Relaxed structures from a DFT study of SiH3Cl adsorbed on Ni-terminated δ-Ni2Si(100) (axes b < a < c) precovered with 22.9 Ni per nm²

They can include metastable forms and reference structures, such as a clean host or a free molecule. Learned potentials proposed many of the starting structures, and made any amorphous part.

A slab (ClH3Ni72Si25, net moment 8.7 μB), relaxed in rev-vdW-DF2 with the first 32 atoms held:
101
Lattice="10.2355 0 0 -0.551 10.2207 0 0 0 27.5" pbc="T T F"
Ni 0.311 1.679 6
Ni 7.85 4.234 6
Ni 5.154 6.789 6
Ni 2.457 9.344 6
Ni 4.737 0.949 6.646
Ni 2.041 3.504 6.646
Ni 9.58 6.059 6.646
Ni 6.883 8.614 6.646
Si 9.008 0.055 6.872
Si 6.311 2.61 6.872
Si 3.615 5.165 6.872
Si 0.918 7.72 6.872
Si 2.542 1.332 7.232
Si -0.155 3.887 7.232
Si 7.384 6.443 7.232
Si 4.687 8.998 7.232
Ni 8.507 2.226 7.459
Ni 5.81 4.782 7.459
Ni 3.114 7.337 7.459
Ni 0.417 9.892 7.459
Ni 6.777 0.401 8.104
Ni 4.081 2.956 8.104
Ni 1.384 5.511 8.104
Ni 8.923 8.067 8.104
Ni 0.762 2.154 8.508
Ni 8.3 4.709 8.508
Ni 5.604 7.264 8.508
Ni 2.907 9.819 8.508
Ni 9.268 0.329 9.154
Ni 6.571 2.884 9.154
Ni 3.874 5.439 9.154
Ni 1.178 7.994 9.154
Si 4.98 1.213 9.375
Si 2.293 3.761 9.373
Si 9.811 6.318 9.374
Si 7.128 8.858 9.364
Si 8.773 2.494 9.728
Si 3.365 7.613 9.73
Si 0.684 10.172 9.749
Si 6.064 5.055 9.762
Ni 2.792 1.594 10.046
Ni 0.104 4.158 10.011
Ni 4.94 9.265 10.015
Ni 7.608 6.682 10.072
Ni 7.21 0.887 10.549
Ni 9.369 8.53 10.493
Ni 4.521 3.432 10.562
Ni 1.849 5.971 10.562
Ni 0.341 1.732 10.977
Ni 7.913 4.219 10.957
Ni 5.124 6.851 10.98
Ni 2.503 9.367 10.982
Ni 6.871 8.559 11.638
Ni 4.735 0.943 11.662
Ni 2.05 3.509 11.661
Ni 9.525 6.047 11.651
Si 9.011 0.048 11.8
Si 0.906 7.718 11.826
Si 6.325 2.622 11.908
Si 3.625 5.184 11.955
Ni 5.897 4.869 12.237
Ni 0.476 9.954 12.318
Ni 8.54 2.228 12.361
Si -0.115 3.932 12.394
Ni 3.108 7.374 12.386
Si 4.733 9.027 12.427
Si 2.625 1.419 12.485
Si 7.477 6.553 12.728
Ni 9.056 8.231 12.89
Ni 6.878 0.451 12.959
Ni 4.234 3.102 12.992
Ni 1.437 5.627 13.006
Ni 0.591 1.954 13.497
Ni 8.083 4.468 13.478
Ni 5.371 7.021 13.526
Ni 2.726 9.636 13.506
Ni 9.188 0.222 14.04
Ni 1.061 7.927 14.064
Ni 6.516 2.73 14.169
Ni 3.715 5.368 14.218
Ni 9.614 6.272 14.195
Ni 7.056 8.661 14.197
Ni 4.904 1.081 14.303
Ni 2.19 3.651 14.284
Ni -0.022 4.078 14.657
Ni 5.933 4.907 14.695
Ni 4.864 9.117 14.736
Ni 2.714 1.495 14.786
Ni 8.714 2.375 14.815
Ni 3.226 7.535 14.84
Ni 0.59 10.094 14.844
Ni 7.458 6.542 15.173
Ni 7.105 0.608 15.27
Ni 4.353 3.23 15.315
Ni 9.203 8.423 15.306
Ni 1.532 5.809 15.37
H -0.03 9.324 16.149
H 7.753 5.754 16.559
Si 8.891 6.947 16.873
Cl 0.455 5.779 17.388
H 8.523 7.314 18.275

A slab (ClH3Ni72Si25, net moment 8.6 μB), relaxed in rev-vdW-DF2 with the first 32 atoms held:
101
Lattice="10.2355 0 0 -0.551 10.2207 0 0 0 27.5" pbc="T T F"
Ni 0.311 1.679 6
Ni 7.85 4.234 6
Ni 5.154 6.789 6
Ni 2.457 9.344 6
Ni 4.737 0.949 6.646
Ni 2.041 3.504 6.646
Ni 9.58 6.059 6.646
Ni 6.883 8.614 6.646
Si 9.008 0.055 6.872
Si 6.311 2.61 6.872
Si 3.615 5.165 6.872
Si 0.918 7.72 6.872
Si 2.542 1.332 7.232
Si -0.155 3.887 7.232
Si 7.384 6.443 7.232
Si 4.687 8.998 7.232
Ni 8.507 2.226 7.459
Ni 5.81 4.782 7.459
Ni 3.114 7.337 7.459
Ni 0.417 9.892 7.459
Ni 6.777 0.401 8.104
Ni 4.081 2.956 8.104
Ni 1.384 5.511 8.104
Ni 8.923 8.067 8.104
Ni 0.762 2.154 8.508
Ni 8.3 4.709 8.508
Ni 5.604 7.264 8.508
Ni 2.907 9.819 8.508
Ni 9.268 0.329 9.154
Ni 6.571 2.884 9.154
Ni 3.874 5.439 9.154
Ni 1.178 7.994 9.154
Si 4.976 1.202 9.367
Si 2.284 3.758 9.368
Si 9.825 6.318 9.369
Si 7.125 8.871 9.368
Si 8.766 2.502 9.744
Si 6.071 5.056 9.745
Si 3.373 7.607 9.746
Si 0.673 10.165 9.748
Ni 2.784 1.589 10.042
Ni 0.094 4.15 10.027
Ni 7.633 6.705 10.029
Ni 4.932 9.254 10.04
Ni 7.228 0.866 10.525
Ni 4.521 3.43 10.523
Ni 1.826 5.982 10.549
Ni 9.369 8.534 10.549
Ni 0.329 1.716 10.978
Ni 7.883 4.267 10.975
Ni 5.188 6.812 10.977
Ni 2.483 9.369 10.97
Ni 4.719 0.93 11.645
Ni 2.028 3.485 11.65
Ni 9.568 6.047 11.654
Ni 6.867 8.602 11.651
Si 6.309 2.608 11.826
Si 9.007 0.059 11.874
Si 3.619 5.164 11.869
Si 0.922 7.724 11.887
Ni 8.532 2.266 12.344
Ni 5.849 4.811 12.341
Ni 3.153 7.371 12.32
Ni 0.453 9.935 12.314
Si 2.603 1.396 12.506
Si -0.101 3.942 12.455
Si 7.438 6.501 12.458
Si 4.746 9.06 12.495
Ni 6.885 0.513 12.949
Ni 4.187 3.072 12.946
Ni 1.488 5.615 12.966
Ni 9.025 8.179 12.967
Ni 0.559 1.947 13.501
Ni 8.117 4.516 13.498
Ni 5.41 7.052 13.501
Ni 2.697 9.597 13.492
Ni 9.147 0.245 14.121
Ni 6.481 2.791 14.057
Ni 3.796 5.316 14.115
Ni 1.083 7.89 14.147
Ni 4.855 1.079 14.18
Ni 2.193 3.634 14.251
Ni 9.727 6.214 14.296
Ni 7.009 8.771 14.252
Ni 2.676 1.471 14.811
Ni 8.665 2.41 14.815
Ni 0.001 4.041 14.76
Ni 5.984 4.953 14.814
Ni 7.531 6.605 14.763
Ni 3.277 7.488 14.78
Ni 4.822 9.141 14.798
Ni 0.559 10.06 14.774
Ni 6.984 0.733 15.324
Ni 4.404 3.191 15.321
Ni 1.676 5.773 15.285
Ni 9.171 8.371 15.287
Si 5.676 1.945 16.736
H 7.077 0.711 16.821
H 4.452 3.367 16.808
Cl 4.371 0.642 17.78
H 6.418 2.7 17.789

A slab (ClH3Ni72Si25, net moment 9.5 μB), relaxed in rev-vdW-DF2 with the first 32 atoms held:
101
Lattice="10.2355 0 0 -0.551 10.2207 0 0 0 27.5" pbc="T T F"
Ni 0.311 1.679 6
Ni 7.85 4.234 6
Ni 5.154 6.789 6
Ni 2.457 9.344 6
Ni 4.737 0.949 6.646
Ni 2.041 3.504 6.646
Ni 9.58 6.059 6.646
Ni 6.883 8.614 6.646
Si 9.008 0.055 6.872
Si 6.311 2.61 6.872
Si 3.615 5.165 6.872
Si 0.918 7.72 6.872
Si 2.542 1.332 7.232
Si -0.155 3.887 7.232
Si 7.384 6.443 7.232
Si 4.687 8.998 7.232
Ni 8.507 2.226 7.459
Ni 5.81 4.782 7.459
Ni 3.114 7.337 7.459
Ni 0.417 9.892 7.459
Ni 6.777 0.401 8.104
Ni 4.081 2.956 8.104
Ni 1.384 5.511 8.104
Ni 8.923 8.067 8.104
Ni 0.762 2.154 8.508
Ni 8.3 4.709 8.508
Ni 5.604 7.264 8.508
Ni 2.907 9.819 8.508
Ni 9.268 0.329 9.154
Ni 6.571 2.884 9.154
Ni 3.874 5.439 9.154
Ni 1.178 7.994 9.154
Si 4.98 1.205 9.359
Si 2.284 3.76 9.361
Si 9.824 6.315 9.361
Si 7.125 8.873 9.361
Si 8.766 2.5 9.743
Si 6.066 5.052 9.743
Si 3.372 7.61 9.743
Si 0.677 10.165 9.741
Ni 2.787 1.591 10.024
Ni 0.093 4.147 10.026
Ni 7.631 6.704 10.016
Ni 4.933 9.259 10.026
Ni 7.223 0.871 10.544
Ni 1.829 5.981 10.546
Ni 9.367 8.534 10.543
Ni 4.522 3.422 10.553
Ni 0.341 1.709 10.98
Ni 7.873 4.266 10.977
Ni 5.184 6.813 10.977
Ni 2.486 9.375 10.981
Ni 4.724 0.945 11.638
Ni 2.037 3.489 11.642
Ni 9.572 6.044 11.643
Ni 6.867 8.606 11.643
Si 9.011 0.055 11.858
Si 6.314 2.616 11.86
Si 3.619 5.168 11.858
Si 0.917 7.723 11.86
Ni 8.547 2.26 12.331
Ni 3.144 7.378 12.333
Ni 0.455 9.932 12.333
Si 2.608 1.401 12.449
Si -0.091 3.938 12.449
Ni 5.84 4.814 12.36
Si 7.437 6.499 12.424
Si 4.733 9.066 12.452
Ni 6.871 0.517 12.958
Ni 4.184 3.067 13.001
Ni 1.495 5.607 12.96
Ni 9.024 8.175 12.958
Ni 0.614 1.961 13.503
Ni 8.136 4.536 13.485
Ni 5.438 7.093 13.486
Ni 2.719 9.662 13.507
Ni 9.194 0.261 14.103
Ni 6.503 2.826 14.097
Ni 3.818 5.368 14.096
Ni 1.112 7.918 14.104
Ni 4.902 1.133 14.258
Ni 2.217 3.674 14.272
Ni 9.761 6.237 14.289
Ni 7.048 8.807 14.289
Ni 7.573 6.644 14.727
Ni 8.702 2.437 14.776
Ni 0.025 4.072 14.75
Ni 6.021 5.006 14.797
Ni 3.311 7.543 14.778
Ni 4.859 9.188 14.755
Ni 0.596 10.082 14.802
Ni 2.732 1.52 14.952
Ni 7.075 0.737 15.273
Ni 1.7 5.83 15.274
Ni 9.223 8.385 15.275
Ni 4.42 3.311 15.377
H 1.856 0.694 15.993
Si 3.23 2.226 17.035
Cl 4.781 3.794 17.539
H 2.06 2.831 17.735
H 3.789 1.103 17.842

A slab (ClH3Ni72Si25, net moment 7.3 μB), relaxed in rev-vdW-DF2 with the first 32 atoms held:
101
Lattice="10.2355 0 0 -0.551 10.2207 0 0 0 27.5" pbc="T T F"
Ni 0.311 1.679 6
Ni 7.85 4.234 6
Ni 5.154 6.789 6
Ni 2.457 9.344 6
Ni 4.737 0.949 6.646
Ni 2.041 3.504 6.646
Ni 9.58 6.059 6.646
Ni 6.883 8.614 6.646
Si 9.008 0.055 6.872
Si 6.311 2.61 6.872
Si 3.615 5.165 6.872
Si 0.918 7.72 6.872
Si 2.542 1.332 7.232
Si -0.155 3.887 7.232
Si 7.384 6.443 7.232
Si 4.687 8.998 7.232
Ni 8.507 2.226 7.459
Ni 5.81 4.782 7.459
Ni 3.114 7.337 7.459
Ni 0.417 9.892 7.459
Ni 6.777 0.401 8.104
Ni 4.081 2.956 8.104
Ni 1.384 5.511 8.104
Ni 8.923 8.067 8.104
Ni 0.762 2.154 8.508
Ni 8.3 4.709 8.508
Ni 5.604 7.264 8.508
Ni 2.907 9.819 8.508
Ni 9.268 0.329 9.154
Ni 6.571 2.884 9.154
Ni 3.874 5.439 9.154
Ni 1.178 7.994 9.154
Si 7.115 8.862 9.289
Si 4.984 1.204 9.373
Si 2.287 3.767 9.378
Si 9.824 6.313 9.379
Si 8.776 2.5 9.743
Si 0.68 10.176 9.716
Si 6.067 5.05 9.752
Si 3.366 7.611 9.755
Ni 2.798 1.602 10.022
Ni 0.093 4.147 10.044
Ni 7.629 6.694 10.026
Ni 4.917 9.249 10.039
Ni 7.218 0.882 10.511
Ni 9.386 8.539 10.529
Ni 4.517 3.439 10.565
Ni 1.837 5.967 10.556
Ni 0.357 1.685 10.992
Ni 7.884 4.247 10.981
Ni 5.182 6.808 10.985
Ni 2.435 9.4 10.987
Ni 6.88 8.614 11.525
Ni 4.735 0.897 11.655
Ni 2.032 3.502 11.668
Ni 9.535 6.045 11.662
Si 9.019 0.055 11.808
Si 0.909 7.724 11.847
Si 6.314 2.605 11.863
Si 3.615 5.171 11.951
Ni 5.849 4.806 12.318
Ni 3.149 7.4 12.284
Si 2.591 1.366 12.404
Ni 8.56 2.268 12.356
Si -0.105 3.953 12.463
Si 7.407 6.542 12.516
Ni 0.447 9.924 12.466
Si 4.801 9.048 12.57
Ni 6.907 0.534 12.908
Ni 9.021 8.174 12.942
Ni 4.188 3.017 12.992
Ni 1.465 5.647 12.989
Ni 0.582 1.962 13.52
Ni 8.08 4.523 13.517
Ni 5.324 6.979 13.52
Ni 2.746 9.586 13.519
Ni 6.949 8.72 13.945
Ni 9.192 0.228 14.022
Ni 6.508 2.731 14.112
Ni 1.02 7.924 14.075
Ni 3.749 5.299 14.21
Ni 4.949 0.998 14.269
Ni 2.162 3.649 14.317
Ni 9.638 6.247 14.299
Ni 2.737 1.472 14.68
Ni -0.044 4.066 14.747
Ni 5.964 4.892 14.79
Ni 3.2 7.486 14.784
Ni 8.685 2.364 14.869
Ni 7.436 6.614 14.901
Ni 4.857 9.069 15.042
Ni 0.579 10.082 14.961
Ni 7.136 0.552 15.338
Ni 4.373 3.166 15.298
Ni 1.576 5.811 15.3
Ni 9.035 8.406 15.403
H 3.833 8.279 16.005
H 8.072 1.599 16.141
Si 6.844 8.591 16.168
Cl 0.048 9.36 16.951
H 6.702 8.318 17.64
